Computed values

Crystal	Case	Theory	Remark	Thermochemical threshold energy at 0 K [eV]
dissociative attachment process e + C2H4 → CH2 + CH2⁻ in the gas phase	parent molecule: ethylene	B2GP-PLYP-D3(BJ)//ωB97X-D3(BJ)	not checked against measurements	6.77
dissociative ionization of gas-phase PO2 by electron impact to give PO⁺ + O + 2e⁻	-	B2GP-PLYP-D3(BJ)//ωB97X-D3(BJ)	not checked against measurements	13.49
the gas-phase dissociative electron attachment e⁻ + SiF2I2 → SiFI2⁻ + F	-	PBE0-D3(BJ)//ωB97X-D3(BJ)	not checked against measurements	3.18
gas-phase dissociative electron attachment e⁻ + ZnH(OMe) → ZnH + OCH3⁻	-	ωB97M-V//ωB97X-D3(BJ)	not checked against measurements	2.18
polar dissociation of an isolated GaCl2(PH3) molecule to GaCl2⁻ and PH3⁺ by electron impact	-	B2GP-PLYP-D3(BJ)//ωB97X-D3(BJ)	not checked against measurements	7.15
dissociative ionization of gaseous ZrF4(CO) by electron impact to give ZrF4 + CO⁺ + 2 e⁻	-	r2SCAN-D4//ωB97X-D3(BJ)	not checked against measurements	14.12
gas-phase dissociative electron attachment e⁻ + FeCpCl(CO) → FeCl(CO)⁻ + Cp	-	ωB97M-V//ωB97X-D3(BJ)	not checked against measurements; a ground state's spin is unsure; spin-contaminated	1.17
WO⁻ + O dissociation channel of electron attachment to an isolated WO2 molecule	-	ωB97M-V//ωB97X-D3(BJ)	not checked against measurements; spin-contaminated	5.57
gas-phase ion-pair formation e⁻ + Mo(tBu)F5 → Mo(tBu)F4⁺ (as loosely held pieces) + F⁻ + e⁻	-	PBE0-D3(BJ)//ωB97X-D3(BJ)	not checked against measurements	7.98
gas-phase dissociative electron attachment e⁻ + AlMe3(OMe2) → AlMe3⁻ + Me2O	-	PBE0-D3(BJ)//ωB97X-D3(BJ)	not checked against measurements	0.78
dipolar dissociation (DD) channel e⁻ + PbOCl2 → O⁻ + [PbCl2]⁺ + e⁻ (gas phase)	-	PBE0-D3(BJ)//ωB97X-D3(BJ)	not checked against measurements	9.31
dipolar dissociation (DD) channel e⁻ + MoOFCl → F⁻ + [MoOCl]⁺ + e⁻ (gas phase)	-	CCSD(T)//ωB97X-D3(BJ)	not checked against measurements; some of this molecule's thresholds have a large triples correction	10.59
CdI⁻ + I dissociation channel of electron attachment to an isolated CdI2 molecule	-	PBE0-D3(BJ)//ωB97X-D3(BJ)	not checked against measurements	0.53
gas-phase dissociative ionization e⁻ + Sb(OEt) → Sb + OEt⁺ (rearranged) + 2 e⁻	-	ωB97M-V//ωB97X-D3(BJ)	not checked against measurements	8.73
gas-phase dissociative ionization e⁻ + BMe(NH2)2 → B(NH2)2 + CH3⁺ + 2 e⁻	-	CCSD(T)//ωB97X-D3(BJ)	not checked against measurements	14.26
dissociative ionization of gas-phase HfCl4 by electron impact to give HfCl3⁺ + Cl + 2e⁻	-	PBE0-D3(BJ)//ωB97X-D3(BJ)	not checked against measurements	12.93
gas-phase dissociative ionization e⁻ + HfMe(NMe2)2 → Hf(NMe2)2⁺ + CH3 + 2 e⁻	-	PBE0-D3(BJ)//ωB97X-D3(BJ)	not checked against measurements	8.67
the gas-phase dissociative electron attachment e⁻ + CrOCl2 → CrOCl⁻ + Cl	-	ωB97M-V//ωB97X-D3(BJ)	not checked against measurements	1.60
gas-phase dissociative electron attachment e⁻ + SiCl2(OMe) → SiCl2⁻ + OCH3	-	PBE0-D3(BJ)//ωB97X-D3(BJ)	not checked against measurements	1.70
the gas-phase dissociative electron attachment e⁻ + RuOBr4 → RuOBr3⁻ + Br	-	r2SCAN-D4//ωB97X-D3(BJ)	not checked against measurements	-2.12
the gas-phase dissociative electron attachment e⁻ + TiCl3(NCO) → TiCl2(NCO) + Cl⁻	-	ωB97M-V//ωB97X-D3(BJ)	not checked against measurements	0.09
dissociative electron capture by WF5(NH2) in the gas phase giving WF5 + NH2⁻	-	PBE0-D3(BJ)//ωB97X-D3(BJ)	not checked against measurements	2.78
Br⁻ production by DEA to gas-phase PbBr3 with PbBr2 as the neutral fragment	-	CCSD(T)//ωB97X-D3(BJ)	not checked against measurements	-2.52
H⁻ production by DEA to gas-phase SeH(NCO) with Se(NCO) as the neutral fragment	-	B2GP-PLYP-D3(BJ)//ωB97X-D3(BJ)	not checked against measurements	2.39